{"formula": "wurtzite GaN", "sg": "P6₃mc, #186", "case": "Li_{Ga}-Mg_{Ga}, charge -1, spin 1, about Cs symmetry, nucleus: Li with 4 N at 1.93 to 2.27 Å, part of the defect, 2.19 Å from the atom with the most spin", "xc": "DD-PBE0 on HSE06 geometries", "a_iso(⁷Li) [MHz]": -4.09, "dipolar HFCC A_dip of ⁷Li (A∥ = A_iso + 2A_dip) [MHz]": -1.61, "⁷Li quadrupolar coupling constant CQ [MHz]": 0.35, "∫(ρ↑ − ρ↓) dV over the atom's Voronoi cell [electrons]": 0.064}
{"formula": "wurtzite AlN", "sg": "P63mc", "case": "Ge on Al's site next to Li on Al's site, charge +1, spin 1, about C1 symmetry, nucleus: Li with 4 N at 1.90 to 2.30 Å, part of the defect, 2.17 Å from the atom with the most spin", "xc": "r2SCAN on HSE06 geometries", "remark": "the ground state is unsure", "a_iso(⁷Li) [MHz]": -6.55, "dipolar HFCC A_dip of ⁷Li (A∥ = A_iso + 2A_dip) [MHz]": -1.47, "⁷Li quadrupolar coupling constant CQ [MHz]": 0.37, "∫(ρ↑ − ρ↓) dV over the atom's Voronoi cell [electrons]": 0.064}
{"formula": "β-Ga₂O₃", "sg": "C2/m, #12", "case": "Zn_{Ga}-Liᵢ, charge +1, spin 1/2, on the Ga site with 4 O at a mean 1.84 Å, about C1 symmetry, nucleus: Li with 4 O at 1.74 to 2.12 Å, 1 Ga at 2.27 Å and 1 Zn at 2.27 Å, part of the defect, 3.55 Å from the atom with the most spin", "xc": "DD-PBE0 on HSE06 geometries", "a_iso(⁷Li) [MHz]": -0.07, "dipolar HFCC A_dip of ⁷Li (A∥ = A_iso + 2A_dip) [MHz]": 0.48, "⁷Li quadrupolar coupling constant CQ [MHz]": -0.32, "∫(ρ↑ − ρ↓) dV over the atom's Voronoi cell [electrons]": 0.000}
{"formula": "monoclinic InGaZnO₄", "sg": "P2/m, #10", "case": "Li_{Zn}-Mg_{Zn}, Ga and Zn ordered in rows, charge +1, spin 1, about Cs symmetry, nucleus: Li with 4 O at 1.92 to 1.99 Å, part of the defect, 1.99 Å from the atom with the most spin", "xc": "r2SCAN on HSE06 geometries", "a_iso(⁷Li) [MHz]": -2.90, "dipolar HFCC A_dip of ⁷Li (A∥ = A_iso + 2A_dip) [MHz]": 1.04, "⁷Li quadrupolar coupling constant CQ [MHz]": -0.14, "∫(ρ↑ − ρ↓) dV over the atom's Voronoi cell [electrons]": -0.010}